Calculated properties

[r2SCAN meta-GGA] a-Ga-Zn-O (cation ratio Ga:Zn = 1:1), Ga atom (with a share of the trapped electrons; neighbours O at 1.91, 1.92 and 1.99 Å; nearest metal Zn at 2.53 Å; 1.58 Å from the defect) at an O vacancy with one H 2.5 Å away (charge -1; as H on metal; the missing O was bonded to 1 Ga and 2 Zn; the metals nearest to the vacant site are Ga at 1.6 Å, Zn at 1.7 Å, Zn at 2.2 Å, Ga at 2.9 Å and Ga at 3.3 Å) (remark: not checked against measurements; a learned potential made the glass; metals trap two of the electrons; without the cell's charged background, about 0.2 eV higher per unit of positive charge; with the core hole its sign may differ): initial-state Ga 1s binding-energy shift (relative to its element's mean in the defect-free film) = 0.12 eV, initial-state Ga 1s binding-energy shift (relative to the same atom without the defect) = 0.17 eV
[r2SCAN+rVV10] uncovered W(110) surface, reaction Ti(NMe2)3* → Ti(NMe2)2* + NMe2* (further dissociation; following Ti(NMe2)4 → Ti(NMe2)3* + NMe2*; the grafted Ti is bonded to four W of the surface), 1.13 nm² surface cell: zero-point correction to the activation barrier = -0.03 eV, zero-point correction to the reaction energy = -0.02 eV